Computed values

According to HISS, a regular Sn-Al bond with added H near the interface of amorphous Al2O3 on SnO(001) (0.7 Å from interface 1 on the SnO side) (remark: one site in one model; one charge is only metastable; the passivant doesn't stay bonded at the defect; the defect moves or rebonds away from this site; the same calculation in HSE06 missed its lab check) has a Fermi level position above the SnO VBM where the stable charge state changes between +1 and -1 of 0.61 eV.